{"compound": "initially bare amorphous InGaZnO4, then with 0.9 HCl per nm² added", "system": "recoil ejection of Cl from the surface, Cl knocked outward at 0° to the surface normal, no atom higher, 2 Cl-Zn bonds to the substrate, 1.16 nm² supercell at 0 K", "method": "RPBE on r2SCAN geometries", "remark": "not checked against measurements; not converged with the k-mesh; a learned potential made the glass", "frozen-atom removal energy (to take neutral Cl far away with every atom frozen) [eV]": 4.02}
{"compound": "Ni adatom at a close-packed Rh(100) step", "method": "transition-state theory on r2SCAN+rVV10 with PBEsol's prefactor", "remark": "this method missed its lab check on barriers; the program warned about an electronic state; the slab's magnetism may be an artefact", "rate per path of hopping on the terrace (25 °C) [s⁻¹]": 0.0082, "rate per path of hopping on the terrace (100 °C) [s⁻¹]": 7.1, "rate per path of hopping on the terrace (250 °C) [s⁻¹]": 16000, "rate per path of hopping on the terrace (400 °C) [s⁻¹]": 1.1e+06}
{"compound": "intermediate species in the gas-phase formation of Al(GeH2Cl)Cl2 from AlCl3 and GeH2 via insertion", "system": "spin singlet, original and newly formed bonds coexisting", "method": "ωB97X-D3(BJ)", "Al-Cl distance (bond that the reaction breaks) [Å]": 2.29, "Al-Cl Mayer bond order (bond that the reaction breaks)": 0.69, "Al-Ge distance (bond that the reaction forms) [Å]": 2.41, "Al-Ge Mayer bond order (bond that the reaction forms)": 0.78, "Ge-Cl distance (bond that the reaction forms) [Å]": 2.40, "Ge-Cl Mayer bond order (bond that the reaction forms)": 0.56}
{"compound": "cubic ZrC", "space_group": "No. 225", "system": "O diffusing interstitially, O_C at rest (C ejected), p(O2) = 1 bar, infinite dilution, compound formation suppressed", "method": "PBEsol + harmonic transition-state theory on rescaled r2SCAN geometries and vibrations", "remark": "not checked against measurements; reaching this path from the most stable site may cost more; beyond the dilute limit, so only a formal value", "log10 of the permeability in atoms/(m s) (100 °C)": 2.4, "log10 of the permeability in atoms/(m s) (400 °C)": 9.3, "log10 of the permeability in atoms/(m s) (800 °C)": 12.6}
{"compound": "SiO2 on the Si3N4 substrate", "system": "added O atom (bonded to 2 Si at 1.61 to 1.62 Å with an angle of 121°; 2.9 Å into the amorphous Si3N4 from the interface) at interstitial O (charge 0; 2.9 Å into the amorphous Si3N4 from the interface) in a stack", "method": "PBEsol ΔSCF on HSE06 geometries", "remark": "atoms' shifts narrowly missed their lab check; one small model of the interface; atoms move off their sites; includes this model's interface dipole", "core-level O 1s binding-energy shift (relative to the mean line inside the amorphous SiO2 without the defect) [eV]": -0.64, "initial-state part of the O 1s shift (relative to the mean line inside the amorphous SiO2 without the defect) [eV]": -0.04, "final-state (screening) part of the O 1s shift (relative to the mean line inside the amorphous SiO2 without the defect) [eV]": -0.60}
{"compound": "Ru(dmbd)(CO)3 adsorbed on Ru(10-15)", "system": "dmbd: 2,3-dimethylbutadiene", "method": "detailed balance with unit sticking on r2SCAN+rVV10//rev-vdW-DF2", "remark": "the same calculation in rev-vdW-DF2 missed its lab check on binding energies", "log10 of the desorption rate constant in s⁻¹ (200 °C)": -40.0, "log10 of the desorption rate constant in s⁻¹ (300 °C)": -29.6, "log10 of the desorption rate constant in s⁻¹ (400 °C)": -22.3}
{"compound": "N impurity at the (111) Σ7 twist grain boundary in fcc Cu", "system": "interstitially segregated, 0.86 solute atoms per square nanometre", "method": "r2SCAN + Landauer transport", "remark": "this method missed its lab check on pure metals' clean boundaries; the solute changed the boundary's structure; may not be converged", "specific resistance added to the clean boundary's [fΩ m²]": 0.096, "specific resistance [fΩ m²]": 0.199, "mean electron reflection probability [%]": 18.2, "Landauer conductance per area [×10¹⁵ S/m²]": 0.9133}
{"compound": "hafnon (HfSiO4)", "system": "point defect Re_Hf", "method": "hybrid DFT (HSE06)", "distance from the Re atom to its nearest neighbour, O (charge +3) [Å]": 1.93, "displacement of the Re atom from the lattice site (charge +3) [Å]": 0.00, "distance from the Re atom to its nearest neighbour, O (charge +2) [Å]": 2.01, "displacement of the Re atom from the lattice site (charge +2) [Å]": 0.00, "distance from the Re atom to its nearest neighbour, O (charge +1) [Å]": 1.99, "displacement of the Re atom from the lattice site (charge +1) [Å]": 0.18}
{"compound": "polar Pca2₁ Hf0.25Zr0.75O2 containing Sc on 12.5% of cation sites together with compensating O-site vacancies on 3.12% of O sites", "system": "fully relaxed, single Zr21Hf7Sc4O62 SQS", "method": "DFT (LDA)", "remark": "not checked against measurements; the polar phase is strongly distorted", "Hill bulk modulus [GPa]": 221, "Hill shear modulus [GPa]": 87}
{"compound": "gas-phase dissociative ionization e⁻ + Zn(SMe)2 → Zn(SMe) + SMe⁺ (rearranged) + 2 e⁻", "method": "B2GP-PLYP-D3(BJ)//ωB97X-D3(BJ)", "remark": "not checked against measurements", "thermochemical threshold energy at 0 K [eV]": 11.15}
{"compound": "tetragonal AlInP2", "space_group": "No. 115", "system": "point defect C_Al", "method": "DD-RSH-CAM", "distance from the C atom to its nearest neighbour, P (charge +1) [Å]": 1.98, "displacement of the C atom from the lattice site (charge +1) [Å]": 0.00, "distance from the C atom to its nearest neighbour, P (charge 0) [Å]": 1.85, "displacement of the C atom from the lattice site (charge 0) [Å]": 0.61, "distance from the C atom to its nearest neighbour, P (charge -1) [Å]": 1.80, "displacement of the C atom from the lattice site (charge -1) [Å]": 0.83}
{"compound": "α-cristobalite SiO2(101) with 4.9 single silanols per nm²", "system": "band of the Si-O stretch of OH bonded to Hf and Si (one mode per cell) at the reacting site after the step Hf-O-H* + Hf(NMe2)4 → Hf-O-Hf(NMe2)3* + HNMe2 (earlier: HfCl4 binds at O-H and loses Cl as HCl, then H2O replaces the grafted group's Cl with OH, releasing HCl (three times)), 1.6 nm² cell", "method": "r2SCAN+rVV10", "remark": "not checked against measurements; the product may have lower forms", "infrared intensity (per cell, field normal to the surface) [km/mol]": 18}